crystal & symmetry & case & functional & remark & result & experiment \\
\hline
Ag2GaBTe3Se & P1 & - & r2SCAN & - & highest phonon frequency at q = 0 for the cell used in the calculation 518.1 cm⁻¹; mixing enthalpy with respect to I-4 Ag2GaBSe4 and I-4 Ag2GaBTe4 8.745 meV per atom & - \\
PtSBr2 & P2_1/m & +2% (100) biaxial strain & HISS & - & calculated direct gap Eg,dir 2.550 eV & - \\
ordered NaAgSe0.5Te0.5 & P-6m2 & - & r2SCAN0 & - & calculated VBM–CBM gap 1.44 eV & - \\
ordered BaSn0.25Ge0.75O3 & P1 & - & r2SCAN & - & atomic volume 17.4 Å³ per atom & - \\
Sc6Sb2PS3 & C2/m & - & MGGAC & - & N(E) within ~0.4 eV of EF 0.401 states/eV per atom & - \\
Zr2AgCd & P4/mmm & - & r2SCAN & - & min. optical phonon freq. at Γ (imag. as negative) 90.93 cm⁻¹ & - \\
OsAlO4 & P2_1/c & - & r2SCAN & - & net spin moment 0.18 μ_B/atom & - \\
ordered In0.5Ga0.25Al0.25Se & C2 & +4.5% (001) biaxial strain & r2SCAN & without LO-TO splitting & highest Γ-point phonon frequency 363 cm⁻¹ & - \\
KNa2Au3SbAs & R3m & - & LDA & without LO-TO splitting & highest Γ-point phonon frequency 232 cm⁻¹ & - \\
zircon-type LuPO4 & - & at 4 gigapascals & HSE06 & - & calculated VBM–CBM gap 8.23 eV & LuPO4 (I41/amd) at ambient pressure: band gap = 8.27 eV (approximate) \\
WC-type RuB & - & -1% (10-10) biaxial strain & r2SCAN & - & atomic volume 9.9 Å³ per atom & - \\
Ni3SbSn2 & P6/mmm & - & SevenNet-l3i5 (machine-learned potential) & without LO-TO splitting & highest Γ-point phonon frequency 206 cm⁻¹ & - \\